AM05 run on GaAl4P4As(11-20) slab (#160), thickness t = 3.9 Å (remark: doubtful: it includes the strain energy of another functional's geometry) finished: surface energy = 0.73 J/m2
PBE run on cubic zinc sulfide(110) slab, thickness t = 7.6 Å finished: computed smallest direct gap = 2.540 eV; vs experiment: bulk ZnS (sphalerite, F-43m): band gap = 3.6 eV
PBEsol run on hafnium carbide, (001)-oriented slab, t ≈ 12 Å, outermost Hf atoms replaced with Nb finished: mean distance to the nearest neighbour = 2.178 Å, height between the outermost atoms = 9.102 Å, distance from a replaced site to the nearest atom of the rest of the film = 2.033 Å
revPBE+D3(BJ) run on SnGeS2Se2 (#6), free-standing 2D crystal, 2 ML (remark: doubtful) finished: ionization energy = 5.58 eV
PBE run on WGeSi(100) slab (#129), thickness t = 6.5 Å (remark: doubtful: it includes the strain energy of another functional's geometry) finished: surface energy = 2.25 J/m2
PBEsol run on copper(001) slab (#225), thickness t = 8.9 Å finished: work function = 4.66 eV; vs experiment: work function = 4.59 eV (fcc, single crystal, (001) face)
PBEsol run on tetragonal palladium(II) fluoride(001) slab, thickness t = 5.2 Å finished: density of states within about 0.2 eV of the Fermi level = 0.880 states/eV per atom
PBEsol run on tungsten phosphide (#109), neutral V_W, 36-site supercell finished: mean outward shift of the defect site's first shell of neighbours = -0.087 Å, largest shift of a host atom = 0.115 Å